Calculated properties

According to r²SCAN, a LaSb gate on amorphous SiO2 (remark: a learned potential made the glass) has an eWF of 3.117 eV, a Φm,vac (separated metal slab) of 2.623 eV and a work per unit area to separate the interface without relaxation of 1.373 J m⁻².
At the a dielectric-dependent hybrid+SOC level, the Ca0.5Ba0.5SnO3–AgNbO3 heterointerface grown on Ca0.5Ba0.5SnO3(001) (remark: this method failed a lab check: barrier for electrons) shows a conduction band lineup (AgNbO3 measured from Ca0.5Ba0.5SnO3) of -0.535 eV.
At the r2SCAN with HSE06 band edges level, Ba on AlSb(001) (remark: this method failed a lab check: a barrier's change between two contacts on one III–V crystal; this method failed a lab check: a barrier's change between two nitrides or other such compounds on Si or Ge) shows a Schottky barrier to the conduction band of 0.55 eV and a Schottky barrier to the valence band of 1.02 eV.
At the r2SCAN with HSE06 band edges level, Ta2C deposited on β-Ga2O3(100) (remark: this method failed its lab check) shows a Schottky barrier to the conduction band of 0.39 eV and a Schottky barrier to the valence band of 3.80 eV.
According to r2SCAN+rVV10, bilayer LiSbO2 has a separation energy per unit area of 0.274 J m⁻², an in-plane interlayer spring constant per unit area (k∥) of 7.2 GPa/nm and a vdW gap between facing atomic planes of 3.473 Å.
At the r²SCAN level, WRh3 deposited on Si(110) shows an interfacial energy of -0.24 J m⁻².
At the r2SCAN+rVV10 level, Bi(0001) on B-ended HfB2(0001) (aluminium diboride structure) shows an interface separation energy of 1.47 J m⁻², a Young contact angle θY of 0 ° and a separation between the metal and substrate slabs of 2.22 Å.
According to r2SCAN+rVV10, a ZrN(100)/SnSe2(0001) junction (remark: this method failed a lab check: work of separation) has a work of separation per unit area of 1.62 J m⁻².
According to r2SCAN+rVV10, a TiB2(0001)/TiSi2(010) [Cmcm] junction has a work of separation per unit area of 5.44 J m⁻², a minimum distance across the interface d_min of 2.55 Å and a contact potential difference Φ(TiB2) − Φ(TiSi2) of -0.37 eV.
According to r²SCAN, Si→Al substitution at the TiSi(001)/Si(111) junction interface (0.49×10¹⁴ per cm²) (remark: a nearly equal site gives another shift; the contact is strongly strained; an idealized interface; this method failed its lab check) has an E_seg (from bulk Si) of -0.86 eV and an interface segregation energy with respect to a bulk-like site in TiSi of -0.63 eV.
At the r2SCAN with HSE06 band edges level, Sc2Pt deposited on β-Ga2O3(100) (remark: this method failed its lab check) shows a Schottky barrier to the conduction band of 0.09 eV and a Schottky barrier to the valence band of 4.09 eV.
At the r2SCAN+rVV10 with HSE06 band edges level, the 2D heterostructure phosphorene/BiI3 (remark: this method failed a lab check: barrier for holes) shows a valence band lineup (BiI3 measured from phosphorene) of -1.403 eV.
At the r2SCAN+rVV10 level, a Hf(0001)/Na3As(0001) junction shows a minimum distance across the interface d_min of 2.75 Å and an interface dipole potential step ΔV of 2.62 eV.
According to r²SCAN, MoNi4 on AlN(0001) has an interfacial energy of 2.30 J m⁻².
At the r2SCAN+rVV10 level, a c-BN(110)/cubic LaAlO3(110) junction shows a work of separation per unit area of 1.90 J m⁻², a minimum distance across the interface d_min of 1.49 Å and an interface dipole potential step ΔV of 2.39 eV.
At the r2SCAN+rVV10 with HSE06 band edges level, F-43m InAs(100) on P4/nmm LaOF(100) shows a valence band lineup (InAs measured from LaOF) of 3.22 eV and a conduction band lineup (InAs measured from LaOF) of -2.88 eV.
At the r2SCAN+rVV10 with HSE06 band edges level, a film of MnAl(001) on rhombohedral BaTiO3(11-20) (remark: this method failed a lab check: a barrier's change between two metals on one substrate) shows a Schottky barrier to the conduction band of 0.28 eV and a Schottky barrier to the valence band of 3.39 eV.
According to r²SCAN, a crystalline W3VN4 gate on amorphous HfO2, with 2 interfacial O atoms per nm² (remark: a learned potential made the glass) has a Φm,vac (separated metal slab) of 4.838 eV and a work per unit area to separate the interface without relaxation of 3.254 J m⁻².
According to r2SCAN+rVV10 with HSE06 band edges, Cmce KO(110) on I41/amd ThSiO4(100) has a valence band lineup (KO measured from ThSiO4) of 1.46 eV and a conduction band lineup (KO measured from ThSiO4) of -1.11 eV.
According to r2SCAN+rVV10, Pnma YF3(111) on Im-3m Nb(110) (remark: this method missed its lab check) has an out-of-plane static dielectric constant of the film of 11.4.
According to r2SCAN+rVV10, a CdP2(100)/PbTe(100) junction has a work of separation per unit area of 0.54 J m⁻², a minimum distance across the interface d_min of 2.79 Å and an interface dipole potential step ΔV of 0.05 eV.
According to r2SCAN+rVV10, P4/mmm CoPt(001) on Fm-3m PbS(100) (remark: this method failed a lab check: work of separation) has a work of separation per unit area of 1.94 J m⁻².
At the r2SCAN+rVV10 with HSE06 band edges level, P6/mmm ScB2(0001) on P63/mmc WS2(0001) (remark: this method failed a lab check: a barrier's change between two metals on one substrate) shows a Schottky barrier to the conduction band of 0.53 eV and a Schottky barrier to the valence band of 0.97 eV.
At the r2SCAN+rVV10 with HSE06 band edges level, CdCN2(01-12) grown on GeAsSe(001) shows a valence band lineup (CdCN2 measured from GeAsSe) of 0.18 eV and a conduction band lineup (CdCN2 measured from GeAsSe) of 1.50 eV.
At the r2SCAN+rVV10 with HSE06 band edges level, P4/ncc Sr3SiO5(110) on R-3 CaSnO3(0001) shows a valence band lineup (Sr3SiO5 measured from CaSnO3) of 1.44 eV and a conduction band lineup (Sr3SiO5 measured from CaSnO3) of 2.25 eV.
At the r2SCAN+rVV10 level, an AlGaAs2(112) [zincblende (110)]/cubic La2O3(110) junction shows a work of separation per unit area of 1.62 J m⁻², a minimum distance across the interface d_min of 1.76 Å and an interface dipole potential step ΔV of 3.24 eV.
At the r²SCAN level, HfGe2 deposited on AlAs(001) shows an interfacial energy of 0.02 J m⁻².
At the HSE06 level, Sn_(Ge,Si) at the NiSi0.5Ge0.5(010)/Si0.5Ge0.5(001) interface (1.62×10¹⁴ per cm²) (remark: an idealized interface; the same calculation in r2SCAN failed its lab check) shows an interface segregation energy with respect to a bulk-like site in Si0.5Ge0.5 of -0.37 eV, an interface segregation energy with respect to a bulk-like site in NiSi0.5Ge0.5 of -0.33 eV, an energy change on moving the impurity from the interior of Si0.5Ge0.5 to the interior of NiSi0.5Ge0.5 of -0.04 eV and an n-SBH shift relative to the undoped interface of -0.04 eV.
According to r2SCAN+rVV10, a FeNi3(100)/GeAsSe(001) junction (remark: this method failed a lab check: work of separation) has a work of separation per unit area of 2.18 J m⁻².
According to r²SCAN, crystalline MoTi on amorphous ZrO2 (remark: a learned potential made the glass) has a Φm,vac (separated metal slab) of 4.311 eV and a work per unit area to separate the interface without relaxation of 3.755 J m⁻².
At the r2SCAN+rVV10 with HSE06 band edges level, InP(110) grown on Rb2TeCl6(110) shows a valence band lineup (InP measured from Rb2TeCl6) of 1.87 eV and a conduction band lineup (InP measured from Rb2TeCl6) of 0.17 eV.
At the r2SCAN+rVV10 level, Fm-3m Ag(110) on F-43m ZnSe(110) shows a minimum distance across the interface d_min of 2.60 Å and an interface dipole potential step ΔV of -0.62 eV.